DFT results

PBEsol predicts that a neutral tin self-interstitial in Sn2Ag2Mg2Sr in No. 166 (28-atom cell, chemical potentials of the pure elements) has an energy of formation of 1.08 eV. r2SCAN gives a neutral selenium-on-bismuth antisite (6-fold site) in laitakarite (Bi4Se2S) (28-atom cell, chemical potentials of the pure elements) (remark: doubtful: it includes the strain energy of another functional's geometry) an energy of formation of 1.63 eV. r2SCAN+D3(BJ) predicts that a neutral Ca vacancy in CaZn4Ge3 in P4/mmm (32-atom cell, from the pure elements) has an energy of formation of 2.46 eV. HSE06 gives a neutral vacancy on the fluorine sublattice (site 6 of 6) in a sheet of Ta2MnF12 (30-atom cell, chemical potentials of the pure elements) (remark: doubtful: it includes the strain energy of another functional's geometry) an energy of formation of 5.37 eV.